DFT results

crystal & space group & case & functional & remark & result \\
\hline
MnIrAl2 & P4/mmm & (101) surface & DFT (r2SCAN) & - & work function φ 4.09 eV \\
tristrontium aluminate & #139 & - & r2SCAN (on a learned potential's structures, which DFT didn't relax again where its forces were small, with any size correction from that potential's own relaxations) & here with no correction for the supercell's size & E$_m$ (H_i, 3D) 1.342 eV \\